First-principles data

With HSE06, we obtain for Ga₄SnTeSe₃ (Pa3̄, #205) a calculated band gap of 2.0 eV.
With r2SCAN+rVV10, we obtain for AuScO₂ (P6₃/mmc, #194) an E_f of -2.5 eV atom⁻¹.
With HSE06, we obtain for thallium(I) arsenate (Tl₃AsO₄) (Imm2, #44) an E_f of -1.0 eV atom⁻¹.
With r2SCAN+rVV10, we obtain for Ba₂NBr (P3̄m1, #164) a cell volume per atom of 28 Å3/atom.
Calculations on RbSrSb (Pnma) with HSE06+D3 yield a formation energy ΔEcp relative to the most competing phases of -34 meV per atom.
With r2SCAN, we obtain for GdOsH8 (I4mm) a largest atom-resolved magnetic moment of 6.92 μ_B, a saturation magnetisation μ_0M_s of 0.00 T, an absolute value of the spin polarization at EF of 0.0 % and a ferromagnetic stabilization energy relative to the lowest competing magnetic order of -13 meV per magnetic atom.
With r2SCAN, we obtain for Be₂SnS₄ (I4̄, #82) a cell volume per atom of 19 Å3/atom.
Calculations on Ca₂Cd₅Si (P4/mmm, #123) with PBEsol yield a mass density of 6.21 g/cm^3 and a N(EF) of 0.43 per eV per atom.
Calculations on LiZn4N3 (P3m1) with r2SCAN yield a mass density of 5.62 g/cm^3, a formation energy ΔEcp relative to the most competing phases of 38 meV per atom and an atomisation energy per atom of 2.86 eV atom⁻¹.
Calculations on RbCaIrH₆ (F4̄3m, #216) with PBEsol yield a magnetic moment of 0.0 μB per atom.
With r2SCAN, we obtain for LiCaAl₄ (F4̄3m, #216) a mass density of 2.16 g/cm^3, a formation energy ΔEcp relative to the most competing phases of 56 meV per atom, an atomisation energy per atom of 3.19 eV atom⁻¹ and a N(EF) of 0.60 per eV per atom.
Calculations on BiTi₂PS₂ (R3̄m, #166) with r2SCAN yield a magnetic moment of 0.0 μB per atom.